Computed values

ScZr23N32 (Pm) by r²SCAN -> magnetic moment 0.00 μ_B/atom
Li2MgO2 (P-3m1, No. 164) by r2SCAN+rVV10 -> magnetic moment 0.00 μ_B/atom
CsAg5Te3 (P42/mnm, No. 136) by HSE -> magnetic moment 0.00 μ_B/atom
Zr9Ta2C10O2 (P-3m1) by r²SCAN -> magnetic moment 0.00 μ_B/atom
Sr3AlN3 (P63/m) by r2SCAN+rVV10 -> magnetic moment 0.00 μ_B/atom
CoAlSi (F-43m, No. 216) by r²SCAN -> magnetic moment 0.00 μ_B/atom
Ti3WN5 (Cmmm, No. 65) by r²SCAN -> magnetic moment 0.00 μ_B/atom
TaRu3C (Pm-3m) by GGA-PBEsol -> magnetic moment 0.00 μ_B/atom
strontia (P-3m1, No. 164) by r²SCAN -> magnetic moment 0.00 μ_B/atom
Hf3AuGa (Pmn21, No. 31) by r²SCAN -> magnetic moment 0.04 μ_B/atom
Na3Pt4Ga7 (Immm, No. 71) by r²SCAN -> magnetic moment 0.00 μ_B/atom
AgIn3P2Se2 (P-4m2, No. 115) by HSE06+D3 -> magnetic moment 0.00 μ_B/atom
CuAu3 (I-43m) by r²SCAN -> magnetic moment 0.00 μ_B/atom
Pt6CuPb (Fm-3m, No. 225) by r2SCAN+rVV10 -> magnetic moment 0.00 μ_B/atom
zirconium digermanide (Cmcm, No. 63) by r²SCAN -> magnetic moment 0.00 μ_B/atom
CaPdO3 (Pnma, No. 62) by r²SCAN -> magnetic moment 0.00 μ_B/atom
Co18Ge17B (Cm, No. 8) by r²SCAN -> magnetic moment 0.00 μ_B/atom
CuV4O10 (C2/m, No. 12) by r²SCAN (remark: the magnetic order is undecided) -> magnetic moment 0.00 μ_B/atom
Ti2Mn2GeAs (Pmc21) by r²SCAN -> magnetic moment 0.81 μ_B/atom
Pt2ZnAl2Si (P-4m2, No. 115) by r²SCAN -> magnetic moment 0.00 μ_B/atom
Hf4ZnBi2 (I4/mmm) by r2SCAN+rVV10 -> magnetic moment 0.00 μ_B/atom
Cu2ZnSiTe3S (Cm, No. 8) by r²SCAN -> magnetic moment 0.00 μ_B/atom
ReAu5Bi3Sb3As6 (P-3) by r²SCAN -> magnetic moment 0.00 μ_B/atom
monoclinic dicopper tin trisulfide by r²SCAN -> magnetic moment 0.00 μ_B/atom